Within r²SCAN, a neutral O interstitial in NiV2O6 in C2/c (36-atom cell) is found to have a total magnetization of the cell of 8 μ_B and a largest local magnetic moment (spin contribution) of 1.662 μ_B.
Within SOGGA, As2OS2 in C2/m (remark: doubtful: it includes the strain energy of another functional's geometry) is found to have a formation energy of -0.44 eV atom⁻¹.
Within PET-OMat-S+D3(BJ) (machine-learned potential), neutral V_Pb in TiPdPb in No. 216 (24-atom cell, from the pure elements) is found to have a formation energy of 3.04 eV.
A neutral Sc-on-Ga antisite (next to 2 Co, 7 Ga and 2 Sc) in Sc2CoNiGa10 in P4/mmm (28-atom cell) was studied in GGA-PBEsol, where its D(E) averaged from about 0.4 eV below to about 0.4 eV above EF equals 0.362 states/eV per atom.
Within PBEsol+D3(BJ), Br substituting for Te (site 4 of 4) in Ga8Te4SeS3 in Pm (1 in 8) (remark: doubtful: it includes the strain energy of another functional's geometry) is found to have a substitutional energy of -0.03 eV.
ordered Zn0.625Cd0.375Te in No. 1 was studied in GGA-PBEsol, where its conduction-band effective mass equals 0.12 m0.
Cs2KRbSe6 in No. 8 was studied in r²SCAN, where its formation energy equals -0.98 eV atom⁻¹.
Co_Ag in NaAgO in No. 67 (1 in 8) was studied in GGA-PBEsol, where its total magnetization of the cell equals 2 μ_B and its largest local magnetic moment (spin contribution) equals 1.686 μ_B.
Within r²SCAN, ordered In0.75Ga0.25Te in No. 65 is found to have a D(E) averaged from about 0.4 eV below to about 0.4 eV above EF of 0.408 states/eV per atom.
Within N12, SnAsSe3 in No. 160 is found to have a D(E) averaged from about 0.2 eV below to about 0.2 eV above EF of 0.522 states/eV per atom.
Within HSE06+D3, a sheet of YInI6 in C2 (3 layers) is found to have a cleavage energy of 0.12 J m⁻².
A neutral H interstitial in In2AlN2As in P3m1 (24-atom cell, from the pure elements) was studied in OFR2 (remark: doubtful: it includes the strain energy of another functional's geometry), where its formation energy equals 0.68 eV.
Neutral V_Ga (6-fold site) in ordered In1.5Ga1.5Se4 in No. 166 (28-atom cell, from the pure elements) was studied in r²SCAN, where its formation energy equals -0.44 eV.
ordered Mg0.5Cd0.5B2 in No. 47 was studied in r²SCAN, where its crystallographic density Dx equals 4.822 g/cm3, its ⟨dNN⟩ equals 2.040 angstrom, its average distance from Mg to its 12 nearest neighbors equals 2.572 angstrom and its average distance from Cd to its 12 nearest neighbors equals 2.582 angstrom.
Within r²SCAN, IrCo2NiGa4 in R-3m is found to have a mean atomic volume of 12.5 Å³ per atom.
Within N12, Sr5Nb4O15 in No. 164 is found to have a hole effective mass mh* harmonically averaged over directions of 1.578 m0.